Crystal	Case	Functional	Remark	Monolayer thickness d between the uppermost atoms of the uncoated substrate and of the molecules, neglecting H [Å]
pristine Al(111)	ordered monolayer of the phosphonic acid C7H9O3P (R-PO(OH)2 → RPO3H* + ½ H2, R = benzyl), packing density 3.63 molecules/nm², 1 per supercell	rev-vdW-DF2	this kind of calculation missed its lab check	7.5